[LDA] cubic intermetallic La₃Pb (Pm-3m): energy of formation = -0.46 eV per atom
[PET-MAD-S 1.6 (machine-learned potential)] Mg2Hg2Se3Te (P3m1): energy of formation = -0.77 eV per atom
[r2SCAN+rVV10] tetragonal MgAl₂HfO₆ (magnesium aluminum hafnium oxide) (P4/mmm): energy of formation = -2.97 eV per atom
[LDA] trigonal Ba₂TiNbSe₆ (barium titanium niobium selenide) (P-3m1) (remark: doubtful: it includes the strain energy of another functional's geometry): energy of formation = -1.55 eV per atom
[PBE] hexagonal Zr₃Si₃N₈ (P-6): energy of formation = -1.05 eV per atom
[PBE+U] RbHgMnF6 (Imma): energy of formation = -2.54 eV per atom
[r2SCAN] monoclinic Y₆ScInN₈ (yttrium scandium indium nitride) (C2/m) (remark: doubtful: it includes the strain energy of another functional's geometry): energy of formation = -1.75 eV per atom
[rev-vdW-DF2] tetragonal Zn₂Ge₃Sn₃O₈ (P4mm): energy of formation = -1.25 eV per atom
[LDA] rhombohedral Sn₂SSe (R-3m): energy of formation = -0.48 eV per atom
[PBEsol] monoclinic GeSiN₂O (Cc): energy of formation = -1.22 eV per atom
[PBE+D3(BJ)] Mo4S4Se3Te (P3m1): energy of formation = -0.77 eV per atom
[PET-OMAD-S (machine-learned potential)] GeS (P63mc) (remark: doubtful: it includes the strain energy of another functional's geometry): energy of formation = -0.12 eV per atom [experimental value: GeS (orthorhombic, Pnma): formation enthalpy = -69 kJ/mol]
[LDA] TaSe₂ (tantalum selenide), nanosheet: energy of formation = -0.74 eV per atom
[PBE] TiMo2CN2 (P-3m1) (remark: doubtful: it includes the strain energy of another functional's geometry): energy of formation = -0.57 eV per atom
[r2SCAN] tetragonal HfWTe₈ (hafnium tungsten telluride) (P422) (remark: doubtful: it includes the strain energy of another functional's geometry): energy of formation = -0.26 eV per atom
[PBE+D3] rhombohedral Ag₂BiAsO₆ (R3) (remark: doubtful: it includes the strain energy of another functional's geometry): energy of formation = -0.69 eV per atom
[PBEsol] NaNbS3 (R3c): energy of formation = -0.93 eV per atom
[PBEsol] monoclinic Pd₄GeSi₃ (Pm): energy of formation = -0.59 eV per atom
[r2SCAN] monoclinic Pt₃PdGeSi₃ (Pm): energy of formation = -0.60 eV per atom
[SevenNet-0 (machine-learned potential)] rhombohedral ScLiF₄ (scandium lithium fluoride) (R-3m): energy of formation = -3.48 eV per atom
[r2SCAN] monoclinic Sn₂Mo₂S₃Te₅ (Pm) (remark: doubtful: it includes the strain energy of another functional's geometry): energy of formation = -0.26 eV per atom
[PBEsol] rhombohedral TaVC₂ (tantalum vanadium carbide) (R-3m) (remark: doubtful: it includes the strain energy of another functional's geometry): energy of formation = -0.55 eV per atom
[BLYP] monoclinic HfZr₄NbN₆ (hafnium zirconium niobium nitride) (Cm): energy of formation = -1.78 eV per atom
[LDA] rhombohedral intermetallic MnCo₃PbSn₃ (R3) (remark: doubtful: it includes the strain energy of another functional's geometry): energy of formation = 0.30 eV per atom